Computed values

When gaseous HfCp2F2 (name: bis(cyclopentadienyl)difluorohafnium) is calculated with binary-encounter-Bethe (BEB) theory on G0W0 levels//ωB97X-D3(BJ) (remark: not checked against measurements), the maximum total electron-impact ionization cross section is 29.4 Å² and the electron energy at the ionization cross section maximum is 79 eV.
We ran binary-encounter-Bethe (BEB) theory on Hartree-Fock orbitals with an ωB97M-V threshold on gaseous SnMe3(OH) (name: hydroxotrimethyltin) (remark: this method missed its lab check) and found that its maximum total electron-impact ionization cross section is 14.2 Å².
We ran binary-encounter-Bethe (BEB) theory on Hartree-Fock orbitals with an ωB97M-V threshold on gaseous AlMe2(Me-amd) (name: (N,N'-dimethylacetamidinato)dimethylaluminium) (remark: this method missed its lab check) and found that its maximum total electron-impact ionization cross section is 22.7 Å².
We ran binary-encounter-Bethe (BEB) theory on G0W0 levels//ωB97X-D3(BJ) on gaseous SiF3O (name: trifluorosiloxy radical) (remark: this method missed its lab check) and found that its maximum total electron-impact ionization cross section is 6.80 Å².
When gaseous WF4(NH2) (name: amidotetrafluorotungsten) is calculated with binary-encounter-Bethe (BEB) theory on G0W0 levels//ωB97X-D3(BJ) (remark: not checked against measurements), the maximum total electron-impact ionization cross section is 11.7 Å² and the electron energy at the ionization cross section maximum is 104 eV.
We ran binary-encounter-Bethe (BEB) theory on G0W0 levels//ωB97X-D3(BJ) on gaseous Ru(dmbd)(CO) (name: carbonyl(2,3-dimethylbutadiene)ruthenium) (remark: not checked against measurements) and found that its maximum total electron-impact ionization cross section is 27.3 Å² and its electron energy at the ionization cross section maximum is 73 eV.
We ran binary-encounter-Bethe (BEB) theory on G0W0 levels//ωB97X-D3(BJ) on gaseous GaH3(C2H4) (name: (ethylene)trihydridogallium) (remark: this method missed its lab check) and found that its maximum total electron-impact ionization cross section is 9.96 Å².
When gaseous SiCpCl (name: chloro(cyclopentadienyl)silicon) is calculated with binary-encounter-Bethe (BEB) theory on Hartree-Fock orbitals with an ωB97M-V threshold (remark: this method missed its lab check), the maximum total electron-impact ionization cross section is 17.1 Å².
When gaseous NbI2 (name: niobium diiodide) is calculated with binary-encounter-Bethe (BEB) theory on G0W0 levels//ωB97X-D3(BJ) (remark: not checked against measurements), the maximum total electron-impact ionization cross section is 17.0 Å² and the electron energy at the ionization cross section maximum is 54 eV.
When gaseous B2H6 (name: diborane) is calculated with binary-encounter-Bethe (BEB) theory on G0W0 levels//ωB97X-D3(BJ) (remark: this method missed its lab check), the maximum total electron-impact ionization cross section is 6.17 Å².
We ran binary-encounter-Bethe (BEB) theory on G0W0 levels//ωB97X-D3(BJ) on gaseous InBr3(CO) (name: tribromo(carbonyl)indium) (remark: this method missed its lab check) and found that its maximum total electron-impact ionization cross section is 19.1 Å².
When gaseous ZnMe(SMe) (name: (methanethiolato)(methyl)zinc) is calculated with binary-encounter-Bethe (BEB) theory on G0W0 levels//ωB97X-D3(BJ) (remark: this method missed its lab check), the maximum total electron-impact ionization cross section is 13.6 Å².
When gaseous Mo(C2H4)(CO)2 (name: dicarbonyl(ethylene)molybdenum) is calculated with binary-encounter-Bethe (BEB) theory on G0W0 levels//ωB97X-D3(BJ) (remark: not checked against measurements), the maximum total electron-impact ionization cross section is 19.5 Å² and the electron energy at the ionization cross section maximum is 74 eV.
When gaseous Mo(CO)2 (name: dicarbonylmolybdenum) is calculated with binary-encounter-Bethe (BEB) theory on G0W0 levels//ωB97X-D3(BJ) (remark: not checked against measurements; a ground state's spin is unsure), the maximum total electron-impact ionization cross section is 13.7 Å² and the electron energy at the ionization cross section maximum is 75 eV.
When gaseous MgF(OH) (name: fluoro(hydroxo)magnesium) is calculated with binary-encounter-Bethe (BEB) theory on Hartree-Fock orbitals with an ωB97M-V threshold (remark: this method missed its lab check), the maximum total electron-impact ionization cross section is 5.27 Å².
We ran binary-encounter-Bethe (BEB) theory on G0W0 levels//ωB97X-D3(BJ) on gaseous ZnF(NH2) (name: amidofluorozinc) (remark: this method missed its lab check) and found that its maximum total electron-impact ionization cross section is 6.82 Å².
When gaseous InMe2(tBu) (name: (tert-butyl)dimethylindium) is calculated with binary-encounter-Bethe (BEB) theory on Hartree-Fock orbitals with an ωB97M-V threshold (remark: this method missed its lab check), the maximum total electron-impact ionization cross section is 21.1 Å².
We ran binary-encounter-Bethe (BEB) theory on Hartree-Fock orbitals with an ωB97M-V threshold on gaseous NH2Br (name: bromoamine) (remark: this method missed its lab check) and found that its maximum total electron-impact ionization cross section is 6.57 Å².